{"formula": "a-SiO2 (4.1 OH/nm²)", "case": "C atom (bonded to 3 H and N; one of 2 alike) of intact adsorbed 1,3-dimethylimidazol-2-ylidene, adsorbate coverage of 0.69 per nm²", "xc": "HSE06 ΔSCF on r2SCAN+rVV10 geometries", "remark": "not checked against measurements; one small patch, and a learned potential made the glass; the surface is metastable, as it has a lower form; at best metastable, as a reacted form is lower", "core-level C 1s binding-energy shift (relative to C bonded to 3 H and N in gaseous IMe) [eV]": 0.51}
{"formula": "Pd2Be", "sg": "I4/mmm", "case": "(111) top surface, current in that plane and perpendicular to [1-10], single crystal with fully diffuse surfaces", "xc": "r2SCAN + a Boltzmann size-effect model", "remark": "not checked against measurements; its bulk resistivity comes from a calculation that missed its lab check", "electrical resistivity as a 5 nm thin film at 295 K [micro-ohm cm]": 13.3, "electrical resistivity as a 10 nm thin film at 295 K [micro-ohm cm]": 9.43, "electrical resistivity as a 20 nm thin film at 295 K [micro-ohm cm]": 7.17}
{"formula": "O-site N dopant in amorphous InGaZnO (In/Ga/Zn = 2/3/1)", "case": "O site with bonds of 1.86 Å to Ga, 2.05 Å to Zn, and 2.10 and 2.30 Å to In before substitution", "xc": "HSE06 (relaxed in HSE06)", "remark": "a learned potential made the glass; not checked against measurements, and a related check on crystals missed; one site in one model", "ΔE for filling V_O with ½N2 (q = 0 → -1, E_F = E_CBM, negative if favorable) [eV]": 0.41, "ΔE for filling V_O with ½N2 (q = +2 → -1, E_F = E_CBM, negative if favorable) [eV]": 1.03}
{"formula": "h-BN", "sg": "#194", "case": "manganese interstitial defect (Mn_i), using elemental reference phases for the atomic chemical potentials", "xc": "r2SCAN+rVV10 with HSE06 band edges", "remark": "a lower state may be missing; not checked against measurements", "formation energy with the Fermi level at midgap [eV]": 3.38, "thermodynamically stable charge state at E_F = E_VBM + E_g/2 [e]": 1}
{"formula": "cubic Laves phase Ni2La", "case": "DFT-r2SCAN optimised crystal structure", "xc": "LAK", "Sharvin conductance per unit area through the (001) plane [×10¹⁵ S/m²]": 0.408, "Sharvin conductance per unit area through the (110) plane [×10¹⁵ S/m²]": 0.460, "Sharvin conductance per unit area through the (111) plane [×10¹⁵ S/m²]": 0.482}
{"formula": "surface-bound CH3 on silicon-terminated tetragonal WSi2(112)", "xc": "optB88-vdW//rev-vdW-DF2", "remark": "the same calculation in rev-vdW-DF2 missed its lab check", "E_ads (negative if bound) [eV]": -2.87, "ΔE_form (ref. CH4(g) and H2(g)) [eV]": -0.46}
{"formula": "N-transfer step from adsorbed NHN to the Rh(111) surface, NHN* → NH* + N*", "xc": "RPBE//rev-vdW-DF2", "remark": "not checked against measurements", "reaction energy at infinite separation of the adsorbed species [eV]": -1.24}
{"formula": "amorphous In-Ga-O with In:Ga = 3:1", "case": "Ga atom (bonded to 4 O; 2.20 Å from the defect) at an O vacancy holding two H (charge +2; as one H on metal and a hydroxyl; the missing O was bonded to 1 In and 2 Ga; nearest metals Ga at 1.7 Å, Ga at 2.2 Å, In at 2.4 Å, In at 3.2 Å and Ga at 3.4 Å)", "xc": "LAK on r2SCAN geometries", "remark": "such values missed their lab check; a learned potential made the glass; includes a lasting rearrangement of the glass", "⁷¹Ga quadrupolar coupling constant C_Q [MHz]": 36.9}
{"formula": "4H-SiC", "sg": "P63mc", "case": "Ga migration by the interstitial mechanism, path: the lowest for long-range travel within one plane, charge +3", "xc": "PBEsol", "remark": "not checked against measurements", "migration energy [eV]": 1.55}
{"formula": "deprotonation of [AsO(OH)3] to [AsO2(OH)2]⁻ and H⁺ in aqueous solution", "xc": "ωB97M-V/SMD//B3LYP-D4 with 12 explicit outer waters plus a DLPNO-CCSD(T) correction found without them", "remark": "the same calculation in ωB97M-V/SMD missed its lab check; the method's mean absolute error on like measurements is 1.9 log units", "negative base-10 logarithm of the acid dissociation constant at 25 °C": 3.8}
{"formula": "gas-phase dissociative electron attachment e⁻ + ZnMe(OSiMe3) → Zn(OSiMe3) + CH3⁻", "xc": "PBE0-D3(BJ)//ωB97X-D3(BJ)", "remark": "not checked against measurements", "thermochemical onset at 0 K [eV]": 3.25}
{"formula": "a-InGaZnO (In:Ga:Zn = 1:2:1)", "case": "O atom (neighbours Ga at 1.85 Å (which has 4 O), Zn at 1.94 Å (5 O), In at 2.10 Å (6 O); H at 2.10 Å; 2.1 Å from the defect) at interstitial H (charge 0; as unbonded H; nearest metals Zn at 2.3 Å, Ga at 2.5 Å, Zn at 2.7 Å, Ga at 2.7 Å and In at 2.7 Å)", "xc": "LAK on r2SCAN geometries", "remark": "a learned potential made the glass; this form is never the stable one in HSE06", "spin-up minus spin-down s-electron count in the atomic PAW sphere [electrons]": 0.009, "p-projected spin density integrated over the atomic PAW sphere [electrons]": 0.103}